First-principles data

When a self-supporting film (orientation (0001), thickness 1.19 nm) of Co (P63/mmc, hexagonal) (6-atomic-layer slab, ordered H adsorption on the top side at a coverage of 9.6 × 10¹⁴ atoms/cm², conduction along [11-20] at 300 K) is calculated with RPBE on rescaled PBEsol geometries (remark: not checked against measurements), the ballistic conductance divided by width (Gb/W) is 14.0 G₀/nm, the ballistic conductance per unit area is 0.893 ×10¹⁵ S/m², the ratio of ballistic conductance per cross-sectional area to that of the bulk is 0.838, the conductivity relative to bulk at the same constant relaxation time is 0.701 and the percentage of ballistic conductance carried by majority-spin electrons is 43 %.
When an In atom (neighbours O at 2.04, 2.10, 2.10 and 2.23 Å; H at 1.89 Å; nearest metal In at 3.14 Å; 1.89 Å from the defect) at an O vacancy holding one H (charge +1; as H on metal; the missing O was bonded to 4 In; nearest metals In at 2.0 Å, In at 2.2 Å, In at 2.2 Å, In at 2.3 Å and Ga at 3.3 Å) in amorphous InGaZnO_x (In/Ga/Zn molar ratio 3/2/1) is calculated with r²SCAN ΔSCF (remark: not checked against measurements; a learned potential made the glass; without the cell's charged background, about 0.2 eV higher per unit of positive charge), the In 3d XPS binding energy shift vs. the mean over In atoms in the defect-free film is 0.17 eV.
When Cr solute in NiAl (Pm-3m, cubic) (chemical-potential range limited by precipitation of the pure elements or by vacancies forming spontaneously, without other compounds as competing phases) is calculated with RPBE on r²SCAN geometries (remark: the same calculation in r2SCAN missed its lab check; this route is in doubt), the Ni-rich equilibrium activation enthalpy of diffusion via V_Ni, with its most stable site as the zero of energy is 4.69 eV and the Q (V_Ni mechanism, equilibrium, Al-rich, from the most stable site) is 2.39 eV.
When Ni substituting for Ti at the coincidence interface of C54 TiSi2(001) with Si-terminated 3C-SiC(111) (one solute atom per 0.59 nm², matched at 3:7 surface cells, rotated by 10.7°, SiC strained by 1.6% and 1%, with a the shortest axis and c the longest) is calculated with RPBE (remark: the same calculation in r2SCAN missed its lab check; an idealized interface, with no sites tried inside the SiC), the free-surface minus interface segregation energy per solute atom (Rice-Wang, negative = embrittling), with the solute on the TiSi2 fracture surface is -0.40 eV.